First-principles data

crystal & case & method & remark & (+1/0) charge transition level above the a-InGaZn$_4$O$_7$ VBM [eV] \\
\hline
Zn on Al's site near the interface of amorphous Al2O3 on amorphous InGaZn4O7 & 5.1 Å into the amorphous Al2O3 from interface 2, at a site bonded to 5 O & HISS & one site in one model; a metastable level in HSE06; includes a wider rearrangement of the stack; involves a charge at which the stack's own anions bond to each other; not converged with the cell's size; the same calculation in HSE06 missed its lab check & 2.86 \\